Computed values

| crystal | case | functional | remark | result |
|---|---|---|---|---|
| gaseous FeCp(SiH3)(CO) | name: carbonyl(cyclopentadienyl)(silyl)iron | ωB97M-V//ωB97X-D3(BJ) | - | Fe 3d share of the orbital emptied by vertical ionization 81 %; C 2p share of the orbital emptied by vertical ionization 11 %; O 2p share of the orbital emptied by vertical ionization 5 %; root-mean-square radius of the orbital emptied by vertical ionization 1.2 Å |
| gaseous FeF2 | name: iron difluoride | ωB97M-V//ωB97X-D3(BJ) | - | Fe 3d share of the orbital emptied by vertical ionization 100 %; root-mean-square radius of the orbital emptied by vertical ionization 0.7 Å |
| gaseous Fe(CO)4 | name: tetracarbonyliron | ωB97M-V//ωB97X-D3(BJ) | a ground state's spin is unsure | Fe 3d share of the orbital emptied by vertical ionization 54 %; C 2p share of the orbital emptied by vertical ionization 19 %; O 2p share of the orbital emptied by vertical ionization 9 %; C 2s share of the orbital emptied by vertical ionization 9 %; Fe 4s share of the orbital emptied by vertical ionization 4 %; share of the orbital emptied by vertical ionization that lies outside the free atoms' occupied shells 4 % |
| gaseous FeCl(CO)3 | name: tricarbonylchloroiron | ωB97M-V//ωB97X-D3(BJ) | a ground state's spin is unsure | Fe 3d share of the orbital emptied by vertical ionization 76 %; C 2p share of the orbital emptied by vertical ionization 9 %; O 2p share of the orbital emptied by vertical ionization 8 %; Cl 3p share of the orbital emptied by vertical ionization 6 %; root-mean-square radius of the orbital emptied by vertical ionization 1.3 Å |